According to PBEsol+DMFT, Ni2Pt4Fe3 (C2/m) has a largest persistent d-electron local moment in the paramagnet of 2.727 μB and a largest instantaneous d-shell magnetic moment of 2.909 μB.

According to r2SCAN, CuPt3Sc2Si4 (P-4m2) has a lattice parameter a of 3.898 Å and a c-axis lattice parameter of 10.45 Å.

According to r2SCAN, a neutral Sr interstitial in SrPd4Si2 (P42/mnm) (28-atom cell) (remark: doubtful: the cell, or its vacuum, may be too small for this result) has a density of states N(E) averaged over approximately E_F ± 0.4 eV of 0.372 states/eV per atom.

According to r2SCAN, In6Au12Pd (R-3) has a lattice parameter a of 10.25 Å, a c-axis lattice parameter of 12.10 Å, a density of 14.30 g/cm3, a mean nearest-neighbor separation of 2.780 Å and a minimum interatomic distance of 2.752 Å.